| Compound | Symmetry | Functional | Remark | Atomic volume [Å³/atom] |
|---|---|---|---|---|
| monoclinic Al1 N4 Sc1 Y2 | P2/m, no. 10 | PET-OMat-S+D3(BJ) (machine-learned potential) | - | 12.1 |
| cubic Au1 W3 | Fm$\bar{3}$m, no. 225 | EAM (force field) | - | 17.0 |
| rhombohedral Ba1 O6 Sr1 Ti2 | R3m, no. 160 | rigid-ion Morse (force field) | doubtful | 12.5 |
| WCrO6 | P4cc | PBEsol | - | 12.4 |
| tetragonal Cu1 Ni2 | I4/mmm, no. 139 | PBEsol | - | 10.7 |
| rhombohedral ordered CeP$_{0.5}$As$_{0.5}$ | R$\bar{3}$m, no. 166 | MACE-MPA-0 (machine-learned potential) | - | 25.4 |
| NiAl4 | I4/m | PBE | - | 14.7 |
| rock-salt CaSe | Fm-3m | PBE | - | 26.5 |